{"compound": "Ga4NbVP2O16", "space_group": "I-4", "method": "PBEsol", "mixing energy relative to Ga2VPO8 and Ga2NbPO8 in the P-4 structure [meV per atom]": -0.105}